DFT results

tetragonal Ru₂RhAl₃ [P4/mmm], neutral Al vacancy (next to 4 Rh and 4 Ru), relative to the pure elements, supercell of 24 atoms; PBEsol; formation energy 4.39 eV
monoclinic LaSc₃As₄Te₄ [Pm]; MACE-MPA-0 (machine-learned potential); shear modulus (Hill average) 33.12 GPa; Young's modulus (Hill average) 83.49 GPa; highest zone-centre vibration of the computed cell 197.1 cm⁻¹; energy of mixing from ScAsTe and LaAsTe in the Pnma structure 24.60 meV/atom; Poisson's ratio (Hill average) 0.260; longitudinal speed of sound in a polycrystal 4.076 km/s
TiNb4Mo5 [P4/mmm], (101) surface, 12.5 Å film; r²SCAN; mean distance to the nearest neighbour 2.658 Å; distance between the film's outermost nuclei 11.63 Å; shortest distance between two atoms 2.401 Å
orthorhombic Ti₂WMoS₈ [Pmm2], neutral S vacancy (next to 2 Ti and 1 W), relative to the pure elements, supercell of 24 atoms; LDA (remark: doubtful: it includes the strain energy of another functional's geometry); formation energy 2.06 eV
CoPt3 [Pm-3m], Hf substituting for Co, 1 in 8; MACE-MPA-0 (machine-learned potential); substitution energy -3.70 eV
monoclinic In₅GaAs₅Sb [Cm], neutral As vacancy (site 5 of 5), relative to the pure elements, supercell of 36 atoms; BEEF-vdW (remark: doubtful: it includes the strain energy of another functional's geometry); formation energy 1.74 eV
tetragonal CoPt₂ (1 0 0) [I4/mmm], d_slab = 6.7 Å; r²SCAN; density of states within about 0.2 eV of the Fermi level 0.703 states/eV per atom; spin polarisation near the Fermi level -38.87 %; largest spin moment on one atom 2.310 μB
monoclinic MgGaAs (0 0 1) [C2], d_slab = 7.5 Å; HISS+SOC (remark: doubtful: it includes the strain energy of another functional's geometry); surface energy 0.33 J/m²